Relaxed structures from a DFT study of Mo on Si's site near the interface of amorphous SiO2 on monolayer MoS2

They can include metastable forms and reference structures, such as a clean host or a free molecule. Learned potentials proposed many of the starting structures, and made any amorphous part.

A periodic cell (H8Mo17O86S32Si40, charge -2), relaxed in r2SCAN+rVV10:
183
Lattice="12.6898 0 0 0 10.9897 0 0 0 22.2049" pbc="T T T"
S 7.179 0.116 1.547
S 0.839 0.115 1.551
S 4 0.112 1.559
S 10.349 0.103 1.562
S 2.415 2.866 1.562
S 5.59 2.857 1.56
S 8.762 2.863 1.558
S 11.942 2.863 1.559
S 0.835 5.607 1.565
S 4.006 5.6 1.554
S 7.173 5.59 1.574
S 10.367 5.607 1.564
S 2.424 8.354 1.594
S 5.589 8.353 1.564
S 8.766 8.362 1.561
S 11.926 8.352 1.569
Mo 0.832 1.931 3.111
Mo 4.002 1.945 3.108
Mo 7.171 1.931 3.11
Mo 10.349 1.946 3.102
Mo 2.433 4.7 3.118
Mo 5.571 4.683 3.117
Mo 8.786 4.694 3.116
Mo 11.934 4.694 3.117
Mo 0.822 7.433 3.123
Mo 4.003 7.411 3.116
Mo 7.185 7.432 3.106
Mo 10.341 7.433 3.115
Mo 2.407 10.199 3.12
Mo 5.604 10.206 3.108
Mo 8.737 10.184 3.113
Mo 11.96 10.193 3.11
S 10.348 0.104 4.635
S 5.596 8.351 4.641
S 0.837 0.118 4.678
S 4.005 0.121 4.661
S 7.174 0.118 4.673
S 2.418 2.858 4.664
S 5.59 2.853 4.666
S 8.764 2.854 4.662
S 11.941 2.857 4.653
S 0.834 5.603 4.675
S 4.009 5.601 4.681
S 7.178 5.599 4.66
S 10.361 5.612 4.669
S 8.755 8.35 4.661
S 2.419 8.354 4.665
S 11.93 8.359 4.67
H 10.913 1.023 6.528
H 4.827 8.881 6.659
H 10.996 6.417 6.792
O 11.01 1.26 7.46
O 4.53 9.342 7.458
O 10.882 3.963 7.743
O 10.968 6.6 7.746
H 10.199 8.199 7.773
O 9.647 9.001 7.774
O 0.578 2.754 7.928
O 7.144 9.761 7.947
Si 11.635 2.578 8.101
Si 5.617 10.043 8.408
O 5.248 0.633 8.544
Si 10.766 5.28 8.678
Si 8.38 9.069 8.746
O 3.072 2.16 8.857
Si 1.516 2.37 9.204
O 7.978 7.605 9.339
Si 4.559 1.795 9.41
O 5.501 3.104 9.371
O 9.3 5.323 9.367
O 6.59 5.418 9.542
O 11.411 2.34 9.718
O 0.912 0.957 9.791
O 11.943 5.23 9.788
Si 7.998 6.118 9.924
O 5.546 9.403 9.896
O 8.674 9.993 10.043
Si 5.497 4.46 10.242
O 3.995 5.046 10.226
O 1.288 3.53 10.344
O 1.625 6.113 10.43
O 11.186 10.786 10.427
Si 12.128 1.106 10.483
O 3.794 7.571 10.616
Si 0.546 4.93 10.695
O 4.482 1.423 10.988
Si 3.132 6.169 10.994
Si 4.55 8.904 11.036
Si 9.673 10.759 11.012
O 9.16 1.309 11.199
O 3.425 10.039 11.298
O 8.044 6.01 11.549
O 5.812 4.277 11.826
Si 3.765 0.446 12.047
O 12.439 1.462 12.041
O 10.51 5.972 12.114
O 0.17 5.029 12.291
O 9.136 3.666 12.433
O 5.444 8.681 12.379
O 2.394 1.144 12.51
O 6.996 2.099 12.467
Si 8.62 2.127 12.486
Si 9.1 5.299 12.534
O 0.738 10.058 12.518
O 9.671 10.056 12.483
O 3.104 5.959 12.613
Si 0.894 0.658 12.852
O 12.452 7.613 12.882
Si 6.022 3.252 13.041
Si 11.86 6.111 12.989
O 4.772 0.051 13.261
Si 0.665 8.789 13.516
Si 5.755 9.778 13.539
O 7.282 10.266 13.55
O 4.62 2.706 13.646
O 2.178 8.203 13.705
O 9.063 1.24 13.789
Si 8.847 10.606 13.776
Si 2.742 6.708 14
O 8.845 5.717 14.074
O 6.785 3.933 14.311
O 0.681 0.897 14.417
O 11.421 5.869 14.54
O 1.578 5.965 14.875
O 4.112 6.791 14.871
O 0.072 9.352 14.925
O 5.45 9.095 14.961
Si 3.987 2.762 15.144
O 2.751 3.77 15.12
O 9.387 9.868 15.085
Si 9.948 5.961 15.238
O 3.496 1.302 15.624
Si 0.25 10.843 15.58
Si 4.772 7.911 15.824
Si 6.675 3.558 15.892
O 9.572 7.375 15.916
Si 1.821 4.776 15.966
O 11.635 0.504 16.215
O 7.45 2.168 16.218
O 5.093 3.349 16.185
O 9.892 4.806 16.365
Si 9.299 8.909 16.37
O 0.552 3.932 16.541
O 1.504 10.78 16.613
O 3.624 8.595 16.742
O 7.322 4.71 16.832
O 5.908 7.308 16.825
Si 2.694 0.83 16.955
O 7.837 9.05 17.07
O 2.561 5.414 17.266
O 10.526 9.242 17.378
O 9.189 0.578 17.477
Si 8.797 4.578 17.545
Si 8.126 1.756 17.664
O 2.099 2.13 17.695
O 3.743 0.042 17.899
Si 0.755 3.045 17.927
Si 6.671 8.277 17.904
Mo 11.07 0.624 18.043
Si 3.872 9.43 18.115
O 8.88 3.108 18.193
O 12.194 2.16 18.358
O 5.459 9.212 18.512
H 6.427 0.63 18.644
O 6.951 1.43 18.736
O 9.063 5.667 18.674
O 12.679 8.456 18.741
Si 2.296 5.275 18.882
Si 11.14 8.96 18.879
O 1.188 4.099 19.081
O 7.416 7.58 19.146
O 2.713 8.982 19.137
H 4.168 4.181 19.446
O 1.704 6.629 19.488
O 3.691 4.989 19.646
O 10.129 7.891 19.552
Si 1.355 8.194 19.605
O 11.046 10.441 19.558
Si 8.828 6.927 19.653
O 0.951 8.665 21.081
O 8.731 6.5 21.188
H 7.942 6.125 21.595
H 1.573 8.579 21.821

A periodic cell (H8Mo17O86S32Si40), relaxed in r2SCAN+rVV10:
183
Lattice="12.6898 0 0 0 10.9897 0 0 0 22.2049" pbc="T T T"
S 7.166 0.045 1.55
S 10.344 0.039 1.546
S 8.759 2.787 1.547
S 11.932 2.792 1.543
S 10.347 5.539 1.548
S 8.761 8.294 1.55
S 0.826 0.044 1.556
S 3.994 0.047 1.554
S 2.412 2.799 1.551
S 5.585 2.793 1.552
S 0.831 5.547 1.553
S 3.997 5.538 1.559
S 7.165 5.529 1.559
S 2.423 8.287 1.589
S 5.584 8.287 1.554
S 11.925 8.284 1.56
Mo 0.829 1.879 3.106
Mo 3.999 1.88 3.105
Mo 7.173 1.876 3.107
Mo 10.345 1.873 3.103
Mo 2.413 4.626 3.116
Mo 5.582 4.619 3.114
Mo 8.763 4.617 3.104
Mo 11.932 4.628 3.1
Mo 0.822 7.37 3.119
Mo 4.007 7.364 3.119
Mo 7.18 7.369 3.101
Mo 10.339 7.369 3.108
Mo 2.413 10.13 3.122
Mo 5.582 10.123 3.111
Mo 8.753 10.116 3.105
Mo 11.929 10.118 3.111
S 11.932 2.804 4.642
S 7.17 0.048 4.665
S 10.332 0.037 4.65
S 0.82 0.053 4.674
S 3.999 0.061 4.666
S 2.413 2.791 4.667
S 5.586 2.788 4.668
S 8.764 2.787 4.665
S 0.819 5.537 4.673
S 4 5.534 4.676
S 7.178 5.536 4.662
S 10.342 5.535 4.658
S 2.414 8.29 4.675
S 5.601 8.281 4.655
S 8.753 8.284 4.663
S 11.922 8.286 4.673
H 4.705 8.668 6.945
O 11.14 1.425 7.143
H 11.799 6.75 7.261
O 4.518 9.505 7.379
H 10.801 0.61 7.529
O 10.966 4.026 7.693
H 10.202 8.313 7.732
O 11.02 6.694 7.824
O 9.675 9.132 7.753
O 0.639 2.805 7.922
O 7.144 9.784 7.905
Si 11.698 2.63 8.057
Si 5.627 10.091 8.397
O 5.287 0.676 8.556
Si 10.82 5.311 8.677
Si 8.386 9.124 8.725
O 3.107 2.175 8.856
Si 1.555 2.381 9.208
O 9.331 5.36 9.289
O 8.042 7.638 9.272
Si 4.599 1.845 9.422
O 5.534 3.155 9.354
O 6.625 5.466 9.511
O 11.401 2.312 9.638
O 0.916 0.959 9.741
O 11.978 5.177 9.794
O 5.562 9.371 9.843
Si 8.041 6.155 9.881
O 8.655 10.053 10.019
Si 5.538 4.511 10.231
O 4.039 5.104 10.206
Si 12.137 1.109 10.443
O 1.315 3.505 10.373
O 1.646 6.098 10.405
O 11.175 10.799 10.363
O 3.756 7.627 10.6
Si 0.582 4.915 10.715
O 4.525 1.492 11.001
Si 3.149 6.2 10.981
Si 4.553 8.94 11.009
Si 9.674 10.791 10.997
O 9.188 1.348 11.181
O 3.464 10.113 11.24
O 8.103 6.054 11.5
O 5.856 4.329 11.814
Si 3.789 0.498 12.035
O 12.441 1.472 11.994
O 10.557 5.993 12.089
O 0.208 5.038 12.304
O 5.448 8.723 12.349
O 7.019 2.14 12.45
O 9.162 3.704 12.407
O 2.403 1.187 12.476
Si 8.643 2.167 12.47
Si 9.138 5.336 12.504
O 0.764 10.086 12.488
O 9.683 10.085 12.461
O 3.123 5.986 12.596
Si 0.908 0.688 12.814
O 12.493 7.635 12.853
Si 6.051 3.296 13.029
Si 11.897 6.136 12.98
O 4.773 0.082 13.258
Si 0.699 8.814 13.484
Si 5.764 9.812 13.517
O 7.291 10.303 13.516
O 4.645 2.756 13.635
O 2.213 8.24 13.682
O 9.082 1.273 13.77
Si 8.852 10.641 13.751
O 8.871 5.762 14.04
Si 2.765 6.74 13.981
O 6.82 3.962 14.306
O 0.679 0.936 14.379
O 11.446 5.913 14.529
O 1.59 6.009 14.855
O 4.131 6.814 14.858
O 5.476 9.118 14.937
O 0.099 9.382 14.896
Si 4.013 2.811 15.132
O 2.783 3.825 15.119
O 9.391 9.912 15.069
Si 9.967 5.997 15.211
Si 0.284 10.869 15.535
O 3.508 1.352 15.61
Si 4.791 7.94 15.801
Si 6.7 3.598 15.885
Si 1.831 4.824 15.946
O 9.584 7.406 15.902
O 11.654 0.532 16.186
O 7.476 2.207 16.23
O 5.121 3.382 16.18
O 9.911 4.839 16.337
Si 9.301 8.937 16.339
O 0.568 3.957 16.514
O 1.507 10.838 16.597
O 3.641 8.633 16.714
O 7.346 4.746 16.835
O 5.924 7.342 16.809
Si 2.714 0.876 16.94
O 7.854 9.091 17.065
O 2.538 5.471 17.263
O 10.534 9.294 17.345
O 9.229 0.639 17.488
Si 8.829 4.628 17.528
Si 8.149 1.823 17.675
O 2.12 2.17 17.697
O 3.751 0.075 17.885
Si 0.782 3.088 17.9
Si 6.68 8.314 17.886
Mo 11.092 0.678 17.971
Si 3.886 9.461 18.089
O 8.924 3.162 18.197
O 12.223 2.163 18.308
O 5.468 9.245 18.499
H 6.406 0.731 18.611
O 9.113 5.729 18.648
O 12.676 8.536 18.737
O 7.008 1.464 18.768
Si 11.136 9.018 18.845
Si 2.268 5.33 18.874
O 1.165 4.141 19.069
O 7.423 7.612 19.131
O 2.725 9.003 19.111
H 4.217 4.338 19.32
O 1.652 6.668 19.499
O 11.043 10.536 19.484
O 3.66 5.049 19.646
Si 8.843 6.981 19.624
O 10.122 7.983 19.56
Si 1.357 8.247 19.584
O 0.972 8.744 21.066
O 8.737 6.539 21.165
H 7.957 6.067 21.474
H 1.638 8.675 21.763

A periodic cell (H8Mo17O86S32Si40, net moment 2 μB), relaxed in r2SCAN+rVV10:
183
Lattice="12.6898 0 0 0 10.9897 0 0 0 22.2049" pbc="T T T"
S 0.784 0.012 1.548
S 3.954 0.015 1.545
S 7.127 0.013 1.544
S 10.304 0.007 1.542
S 2.371 2.767 1.543
S 5.546 2.761 1.545
S 8.719 2.756 1.542
S 11.891 2.761 1.538
S 0.79 5.515 1.546
S 10.307 5.507 1.545
S 5.545 8.254 1.547
S 8.722 8.261 1.546
S 3.957 5.505 1.55
S 7.125 5.497 1.554
S 2.381 8.256 1.578
S 11.883 8.252 1.555
Mo 0.788 1.846 3.098
Mo 3.959 1.848 3.097
Mo 7.133 1.844 3.102
Mo 10.305 1.841 3.098
Mo 2.372 4.593 3.108
Mo 5.541 4.587 3.108
Mo 8.723 4.585 3.1
Mo 11.892 4.596 3.095
Mo 0.782 7.338 3.112
Mo 3.965 7.331 3.11
Mo 7.14 7.337 3.096
Mo 10.299 7.337 3.105
Mo 2.372 10.098 3.112
Mo 5.542 10.091 3.103
Mo 8.713 10.084 3.101
Mo 11.888 10.086 3.106
S 10.293 0.006 4.647
S 11.894 2.771 4.636
S 5.558 8.248 4.645
S 0.781 0.021 4.666
S 3.958 0.028 4.657
S 7.128 0.015 4.66
S 2.373 2.759 4.659
S 5.545 2.756 4.662
S 8.723 2.755 4.66
S 0.78 5.506 4.666
S 3.959 5.502 4.668
S 7.137 5.504 4.657
S 10.302 5.502 4.655
S 2.375 8.258 4.666
S 8.714 8.253 4.661
S 11.883 8.254 4.667
H 4.796 8.699 6.902
O 11.137 1.392 7.149
H 11.78 6.706 7.218
O 4.591 9.517 7.365
H 10.815 0.569 7.532
O 10.983 3.995 7.695
O 11.029 6.666 7.82
H 10.257 8.344 7.785
O 9.738 9.166 7.832
O 0.648 2.759 7.924
O 7.203 9.801 7.958
Si 11.706 2.594 8.061
Si 5.672 10.077 8.425
O 5.32 0.654 8.621
Si 10.842 5.284 8.676
Si 8.432 9.124 8.782
O 3.119 2.128 8.869
Si 1.565 2.341 9.212
O 5.531 3.156 9.338
O 9.358 5.33 9.303
O 8.089 7.619 9.27
Si 4.614 1.836 9.45
O 6.655 5.453 9.497
O 11.407 2.28 9.643
O 0.92 0.926 9.753
O 12.007 5.152 9.786
O 5.582 9.309 9.845
Si 8.07 6.137 9.88
O 8.669 10.012 10.114
Si 5.55 4.514 10.21
O 4.064 5.135 10.178
O 1.337 3.477 10.367
O 1.665 6.075 10.433
O 11.179 10.781 10.418
Si 12.146 1.088 10.461
Si 0.604 4.884 10.716
O 3.738 7.643 10.668
O 4.546 1.534 11.041
Si 3.168 6.19 11.002
Si 4.576 8.943 11.035
Si 9.687 10.781 11.072
O 9.199 1.34 11.241
O 3.516 10.146 11.24
O 8.113 6.044 11.501
O 5.851 4.324 11.794
O 12.464 1.47 12.005
Si 3.819 0.519 12.064
O 10.575 5.987 12.074
O 0.213 4.994 12.302
O 5.479 8.744 12.372
O 2.424 1.187 12.508
O 7.033 2.161 12.493
Si 8.655 2.183 12.517
O 9.18 3.716 12.451
Si 9.155 5.35 12.514
O 0.806 10.074 12.454
O 3.171 5.934 12.613
O 9.709 10.102 12.552
Si 0.927 0.671 12.817
O 12.544 7.607 12.772
Si 6.052 3.326 13.033
Si 11.924 6.124 12.953
O 4.789 0.093 13.295
Si 0.744 8.78 13.423
O 2.26 8.212 13.626
Si 5.779 9.82 13.555
O 7.306 10.317 13.577
O 4.664 2.772 13.666
O 9.086 1.305 13.831
Si 8.862 10.673 13.825
O 8.901 5.825 14.04
Si 2.797 6.719 13.981
O 6.812 4.057 14.28
O 0.664 0.886 14.38
O 11.478 5.948 14.511
O 1.601 6.008 14.839
O 0.13 9.305 14.84
O 4.143 6.812 14.887
O 5.487 9.111 14.966
O 2.714 3.775 15.086
Si 4.018 2.862 15.157
Si 10.009 6.046 15.202
O 9.388 9.993 15.177
Si 0.373 10.766 15.52
O 3.611 1.407 15.725
Si 4.791 7.944 15.837
Si 6.675 3.752 15.868
Si 1.781 4.795 15.914
O 9.659 7.463 15.905
O 5.091 3.566 16.165
O 11.829 0.362 16.326
O 7.421 2.352 16.258
O 9.928 4.887 16.328
O 0.484 3.968 16.445
Si 9.292 8.954 16.396
O 1.686 10.678 16.455
O 3.641 8.646 16.737
O 7.355 4.904 16.784
Si 2.703 0.846 16.945
O 5.908 7.354 16.869
O 7.837 9.076 17.102
O 2.514 5.394 17.238
Si 8.821 4.759 17.506
O 10.455 9.354 17.483
O 9.095 0.806 17.64
O 1.869 2.04 17.63
Si 8.025 2.005 17.739
Si 0.588 3.055 17.823
Si 6.651 8.335 17.946
O 3.703 0.088 17.974
Mo 10.957 0.624 17.973
Si 3.849 9.464 18.125
O 11.932 2.299 18.239
O 8.83 3.327 18.251
O 5.432 9.26 18.546
H 6.208 0.989 18.618
O 9.139 5.906 18.569
O 12.651 8.336 18.692
O 6.836 1.696 18.794
Si 2.235 5.202 18.841
Si 11.176 8.969 18.927
O 1.066 4.081 18.994
O 2.676 8.958 19.116
O 7.398 7.681 19.221
H 4.129 4.088 19.263
O 1.724 6.568 19.507
O 11.36 10.495 19.487
O 3.608 4.817 19.607
Si 1.343 8.126 19.563
Si 8.827 7.034 19.672
O 10.106 8.046 19.707
O 0.896 8.609 21.034
O 8.711 6.45 21.163
H 7.897 6.024 21.45
H 1.549 8.595 21.745

A periodic cell (H8Mo17O86S32Si40, charge -1, net moment 1 μB), relaxed in r2SCAN+rVV10:
183
Lattice="12.6898 0 0 0 10.9897 0 0 0 22.2049" pbc="T T T"
S 0.772 0.055 1.531
S 3.94 0.057 1.526
S 7.116 0.058 1.525
S 10.291 0.052 1.526
S 2.359 2.807 1.528
S 5.534 2.801 1.53
S 8.709 2.8 1.531
S 11.88 2.802 1.528
S 3.946 5.542 1.532
S 7.118 5.536 1.543
S 10.302 5.545 1.543
S 0.778 5.553 1.532
S 5.535 8.293 1.532
S 8.711 8.301 1.529
S 11.869 8.293 1.541
S 2.365 8.297 1.561
Mo 0.776 1.885 3.082
Mo 3.945 1.888 3.078
Mo 7.119 1.884 3.083
Mo 10.293 1.882 3.083
Mo 2.361 4.633 3.088
Mo 5.527 4.627 3.088
Mo 8.712 4.624 3.09
Mo 11.887 4.634 3.085
Mo 0.766 7.377 3.094
Mo 3.948 7.366 3.087
Mo 7.131 7.376 3.079
Mo 10.287 7.381 3.088
Mo 2.357 10.14 3.09
Mo 5.529 10.138 3.077
Mo 8.698 10.126 3.078
Mo 11.875 10.13 3.085
S 10.279 0.044 4.621
S 0.77 0.06 4.643
S 3.946 0.066 4.633
S 7.115 0.055 4.635
S 2.362 2.799 4.637
S 5.532 2.796 4.639
S 8.709 2.792 4.642
S 11.884 2.806 4.622
S 0.776 5.547 4.647
S 3.947 5.543 4.644
S 7.122 5.544 4.636
S 10.3 5.548 4.637
S 2.362 8.299 4.639
S 5.542 8.291 4.613
S 8.702 8.298 4.639
S 11.873 8.3 4.645
H 4.95 8.88 6.662
H 11.031 6.444 6.795
O 11.048 1.374 7.18
O 4.643 9.421 7.404
H 10.904 0.474 7.489
O 10.95 3.953 7.712
O 10.975 6.606 7.75
H 10.306 8.336 7.815
O 0.622 2.706 7.916
O 9.795 9.16 7.902
O 7.245 9.804 8
Si 11.678 2.555 8.063
Si 5.7 10.054 8.43
O 5.321 0.631 8.626
Si 10.811 5.262 8.659
Si 8.465 9.103 8.812
O 3.114 2.12 8.875
Si 1.556 2.334 9.2
O 8.104 7.592 9.278
Si 4.609 1.811 9.445
O 5.53 3.132 9.355
O 9.346 5.274 9.355
O 6.639 5.442 9.513
O 11.414 2.272 9.665
O 0.933 0.923 9.786
O 11.992 5.204 9.765
Si 8.063 6.112 9.89
O 5.599 9.331 9.877
Si 5.54 4.493 10.217
O 4.046 5.098 10.197
O 8.692 9.961 10.171
O 1.318 3.497 10.331
O 1.664 6.09 10.44
Si 12.155 1.087 10.483
O 11.199 10.771 10.454
Si 0.588 4.904 10.683
O 3.778 7.612 10.676
O 4.535 1.5 11.04
Si 3.169 6.176 11.008
Si 4.592 8.925 11.047
Si 9.707 10.76 11.102
O 9.206 1.317 11.261
O 3.51 10.106 11.275
O 8.089 6.034 11.518
O 5.845 4.306 11.804
O 12.473 1.472 12.029
Si 3.82 0.491 12.073
O 10.556 5.988 12.076
O 0.197 4.993 12.276
O 5.49 8.722 12.391
O 2.432 1.164 12.535
O 7.032 2.141 12.492
Si 8.654 2.17 12.525
O 9.174 3.706 12.459
Si 9.141 5.341 12.517
O 0.8 10.066 12.471
O 3.165 5.927 12.623
O 9.739 10.101 12.594
Si 0.93 0.662 12.835
O 12.534 7.601 12.778
Si 11.913 6.116 12.941
Si 6.051 3.304 13.036
O 4.802 0.077 13.302
Si 0.736 8.768 13.434
O 2.25 8.199 13.642
Si 5.791 9.804 13.565
O 7.319 10.303 13.585
O 4.663 2.75 13.671
Si 8.869 10.671 13.849
O 9.079 1.305 13.85
O 8.894 5.814 14.046
Si 2.797 6.708 13.993
O 6.816 4.026 14.285
O 0.663 0.872 14.399
O 11.476 5.93 14.502
O 1.609 5.992 14.858
O 4.147 6.808 14.895
O 0.122 9.291 14.853
O 5.503 9.099 14.981
O 2.716 3.755 15.093
Si 4.018 2.84 15.162
Si 10.01 6.037 15.2
O 9.38 10 15.211
Si 0.368 10.75 15.535
O 3.606 1.386 15.728
Si 6.677 3.728 15.875
Si 1.791 4.776 15.93
O 9.671 7.462 15.894
Si 4.798 7.935 15.85
O 5.094 3.54 16.166
O 11.826 0.345 16.342
O 7.427 2.334 16.279
O 9.929 4.88 16.325
Si 9.295 8.941 16.415
O 0.488 3.954 16.456
O 1.683 10.658 16.468
O 3.647 8.64 16.744
O 7.355 4.891 16.777
O 5.907 7.339 16.888
Si 2.702 0.828 16.953
O 7.841 9.049 17.123
O 2.53 5.362 17.253
Si 8.82 4.76 17.505
O 10.456 9.338 17.5
O 1.868 2.023 17.634
O 9.096 0.799 17.673
Si 8.032 2.003 17.764
Si 0.589 3.04 17.834
O 3.704 0.076 17.982
Mo 10.96 0.604 17.997
Si 6.651 8.316 17.971
Si 3.849 9.451 18.139
O 11.931 2.286 18.244
O 8.837 3.332 18.256
O 9.134 5.926 18.542
O 5.433 9.25 18.557
H 6.256 0.958 18.696
O 12.654 8.317 18.691
O 6.843 1.709 18.82
Si 2.242 5.179 18.86
Si 11.18 8.944 18.946
O 1.071 4.059 19.005
O 2.672 8.947 19.119
O 7.391 7.67 19.251
H 4.04 3.966 19.453
O 1.734 6.557 19.495
O 11.37 10.474 19.5
O 3.604 4.8 19.64
Si 1.343 8.111 19.576
Si 8.821 7.013 19.692
O 10.102 8.028 19.715
O 0.879 8.591 21.033
O 8.734 6.375 21.149
H 7.913 6.089 21.567
H 1.485 8.541 21.788

A periodic cell (H8Mo17O86S32Si40), relaxed in r2SCAN+rVV10:
183
Lattice="12.6898 0 0 0 10.9897 0 0 0 22.2049" pbc="T T T"
S 2.343 2.733 1.577
S 5.515 2.728 1.579
S 8.687 2.721 1.57
S 11.862 2.726 1.566
S 0.762 5.481 1.578
S 3.927 5.473 1.588
S 7.093 5.465 1.586
S 10.275 5.473 1.572
S 2.356 8.221 1.619
S 5.513 8.219 1.586
S 8.688 8.224 1.575
S 11.854 8.217 1.585
S 0.756 10.965 1.578
S 3.924 10.97 1.581
S 7.094 10.968 1.576
S 10.273 10.961 1.569
Mo 0.758 1.811 3.128
Mo 3.929 1.814 3.132
Mo 7.103 1.81 3.133
Mo 10.274 1.806 3.124
Mo 2.342 4.559 3.143
Mo 5.511 4.553 3.143
Mo 8.692 4.551 3.129
Mo 11.86 4.562 3.123
Mo 0.752 7.304 3.145
Mo 7.109 7.303 3.132
Mo 10.269 7.302 3.134
Mo 8.683 10.049 3.129
Mo 2.342 10.063 3.148
Mo 5.511 10.057 3.139
Mo 11.857 10.052 3.134
Mo 3.935 7.297 3.151
S 2.341 2.723 4.692
S 5.516 2.721 4.696
S 8.695 2.72 4.689
S 11.862 2.736 4.663
S 0.747 5.47 4.699
S 3.928 5.465 4.706
S 7.109 5.468 4.69
S 10.271 5.467 4.682
S 2.342 8.224 4.704
S 5.528 8.217 4.687
S 8.685 8.219 4.691
S 11.851 8.221 4.697
S 0.748 10.977 4.697
S 3.927 10.984 4.694
S 7.101 10.971 4.692
S 10.262 10.962 4.673
H 4.818 8.783 6.933
O 11.079 1.355 7.166
H 11.818 6.703 7.187
H 10.809 0.512 7.548
O 4.579 9.545 7.471
O 10.99 3.958 7.676
H 10.238 8.345 7.739
O 11.055 6.644 7.773
O 9.72 9.165 7.805
O 0.633 2.691 7.902
O 7.183 9.806 8.031
Si 11.691 2.55 8.057
Si 5.665 10.096 8.529
Si 10.877 5.266 8.635
O 5.323 0.666 8.772
O 3.114 2.119 8.809
Si 8.441 9.117 8.794
Si 1.568 2.317 9.186
O 9.407 5.327 9.285
O 8.113 7.609 9.275
O 5.504 3.156 9.397
Si 4.557 1.861 9.521
O 6.732 5.413 9.455
O 11.421 2.255 9.646
O 12.046 5.131 9.737
O 0.947 0.921 9.8
Si 8.121 6.121 9.869
O 4.138 5.273 10.046
O 5.572 9.357 9.963
O 8.722 9.984 10.126
Si 5.574 4.559 10.181
O 1.376 3.472 10.326
O 1.69 6.074 10.345
Si 12.167 1.087 10.492
O 11.229 10.756 10.468
O 3.643 7.757 10.645
Si 0.646 4.88 10.662
Si 3.19 6.25 10.9
O 4.322 1.656 11.119
Si 4.493 9.023 11.1
Si 9.724 10.761 11.089
O 9.25 1.326 11.216
O 3.445 10.239 11.308
O 8.164 6.019 11.492
O 5.828 4.422 11.778
O 12.437 1.522 12.031
O 10.638 5.999 12.023
Si 3.702 0.597 12.177
O 7.072 2.244 12.344
O 0.272 4.997 12.251
O 9.282 3.709 12.405
Si 8.692 2.201 12.458
Si 9.237 5.34 12.486
O 3.25 5.926 12.497
O 5.351 8.78 12.461
O 0.755 10.113 12.495
O 9.686 10.105 12.578
O 12.624 7.617 12.653
O 2.325 1.18 12.806
Si 11.996 6.148 12.883
Si 0.782 0.69 12.954
Si 6.139 3.403 12.975
O 4.76 0.176 13.337
Si 0.816 8.755 13.364
O 2.354 8.226 13.466
Si 5.713 9.881 13.605
O 7.256 10.335 13.574
O 4.802 2.843 13.689
O 9.034 1.33 13.802
Si 2.896 6.741 13.845
Si 8.811 10.699 13.822
O 9.02 5.802 14.021
O 6.992 4.096 14.185
O 0.22 0.776 14.471
O 11.583 6.045 14.454
O 1.703 6.03 14.7
O 4.226 6.835 14.767
O 0.288 9.142 14.862
O 5.426 9.206 15.038
O 2.861 3.793 15.083
Si 4.239 3.008 15.2
Si 10.124 6.106 15.166
O 9.328 10.053 15.196
Si 0.595 10.588 15.54
Si 6.868 3.897 15.793
Si 1.876 4.849 15.794
O 9.679 7.516 15.83
Si 4.779 7.935 15.807
O 2.187 10.745 15.773
O 4.053 1.582 15.919
O 5.28 3.866 16.106
O 7.534 2.471 16.242
O 0.561 4.004 16.218
O 10.149 4.982 16.332
Si 9.27 8.973 16.385
O 7.589 5.046 16.672
O 3.579 8.499 16.738
Si 2.896 0.83 16.752
O 5.912 7.324 16.806
O 12.576 10.804 16.955
O 7.824 9.049 17.124
O 2.516 5.457 17.159
O 1.843 1.916 17.317
Si 0.648 3.011 17.523
Si 9.004 4.854 17.473
O 10.432 9.367 17.465
O 9.231 0.903 17.606
Si 8.156 2.102 17.71
O 11.92 2.288 17.72
Mo 11.072 0.585 17.806
Si 6.616 8.284 17.923
O 3.59 10.957 17.932
Si 3.773 9.351 18.108
O 8.955 3.426 18.22
O 5.368 9.177 18.52
H 6.404 1.02 18.627
O 9.269 5.996 18.552
Si 2.177 5.174 18.737
O 6.986 1.77 18.776
O 1.102 3.946 18.775
O 12.537 8.349 18.792
Si 11.073 9.022 18.964
O 2.606 8.837 19.102
H 4.143 4.199 19.191
O 7.33 7.587 19.193
O 1.532 6.468 19.427
O 11.18 10.561 19.472
O 3.538 4.85 19.552
Si 1.251 8.047 19.579
Si 8.791 7.042 19.678
O 9.979 8.145 19.765
O 8.66 6.396 21.143
O 0.913 8.479 21.093
H 7.834 5.99 21.422
H 1.615 8.455 21.756
